Calculated properties

compound, space group, method, result
Nb₅Al₂C₃, "R3̄m, #166", DFT (r2SCAN), reflectance (450 nm) 49 %; reflectance (550 nm) 51 %; reflectance (633 nm) 55 %; reflectance (650 nm) 56 %
Nb₂CuGa₃, "P6₃/mmc, #194", DFT (r2SCAN), states at the Fermi level per eV per atom of its element (Nb 4d) 0.45; states at the Fermi level per eV per atom of its element (Cu 3d) 0.068; states at the Fermi level per eV per atom of its element (Ga 4s) 0.004; states at the Fermi level per eV per atom of its element (Ga 4p) 0.067